First-principles data

We ran RPBE on tetragonal BaCdSb$_2$ [I4/mmm] ((001)-plane biaxial strain: -3%) and found that its strain energy per atom is 15.85 meV per atom and its ⟨σ$_∥$⟩ (tension positive) is -2.640 GPa. When hexagonal WSeTe [P-6m2] ((0001)-plane biaxial strain: +1%) is calculated with rev-vdW-DF2, the strain energy per atom is 2.529 meV per atom and the ⟨σ$_∥$⟩ (tension positive) is 1.786 GPa. When trigonal titania [P3$_1$21] (uniaxial [0001] strain of +1.5%) is calculated with revPBE (remark: doubtful: it includes the strain energy of another functional's geometry), the strain energy per atom is 0.103 meV per atom. When tetragonal KFe$_2$BiAs [I4mm] ((100)-plane biaxial strain: +1.5%) is calculated with PBEsol (remark: doubtful), the strain energy per atom is -1.295 meV per atom. When trigonal Ga$_7$AlP$_8$ [P3m1] ((0001)-plane biaxial strain: -3%) is calculated with PET-MAD-S 1.6+D3(BJ) (machine-learned potential), the strain energy per atom is 23.78 meV per atom and the ⟨σ$_∥$⟩ (tension positive) is -6.717 GPa. When rhombohedral cadmium(II) chloride [R-3m] (applied [0001]–[1-100] shear of +1.5%) is calculated with PBE+D3(BJ), the strain energy per atom is 0.104 meV per atom and the shearing stress (τ) is 0.084 GPa. When SnGeTe2 [R3m] (+2% biaxial strain in the (0001) plane) is calculated with PET-MAD-S 1.6 (machine-learned potential), the strain energy per atom is 3.937 meV per atom and the ⟨σ$_∥$⟩ (tension positive) is 1.030 GPa. When tetragonal Al$_3$PAs$_2$ [I-4m2] (uniaxial [100] strain of +2.25%) is calculated with GFN1-xTB (tight binding), the strain energy per atom is 2.771 meV per atom and the longitudinal stress in uniaxial tension (+) or compression (−) is 1.789 GPa.